rVV10 predicts that WReS2Te2 (No. 156) has a ΔEf of -0.18 eV/atom.

rev-vdW-DF2 predicts that WVSe2Te2 (P3m1) has a ΔEf of -0.39 eV/atom.

MACE-MPA-0 (machine-learned potential) predicts that FeCoPtPd (Pmmm) has a ΔEf of -0.10 eV/atom.

GGA-PBE gives Au2CuInSn (No. 156) a ΔEf of -0.08 eV/atom.

SevenNet-l3i5 (machine-learned potential) gives SnGe2Se3 (I4/mmm) a ΔEf of -0.27 eV/atom.

r²SCAN gives CuGeO2 (P4/nmm) (remark: doubtful: it includes the strain energy of another functional's geometry) a ΔEf of -0.77 eV/atom.

MACE-MPA-0 (machine-learned potential) predicts that SnSi7C8 (P3m1) has a ΔEf of -0.08 eV/atom.

PBE+U predicts that Gd6Cu7Zn16 (No. 121) has a ΔEf of -0.28 eV/atom.